monoclinic AsOF (space group P2₁, no. 4), initial structure: P21
functional: rev-vdW-DF2
minimum distance from As to any other atom: 1.809 Å

monoclinic C₆H₂₀Cl₂N₂O₁₀ (space group C2/c, no. 15), under 6 GPa pressure
functional: rVV10
effective mass of electrons: 1.50 mₑ

trigonal MgTlO₆Br (space group P312, no. 149)
functional: GGA-PBEsol
mean atomic volume: 11.6 A^3/atom

monoclinic Ba₆Sr₅CaMg₄ (space group C2/m, no. 12), biaxially strained by +2% in the (010) plane, cell otherwise fixed
functional: r2SCAN meta-GGA
average nearest-neighbor distance ⟨d_NN⟩: 3.854 Å
minimum first-shell distance around Mg: 3.675 Å
longest Mg–X distance (X = first-shell neighbor): 4.334 Å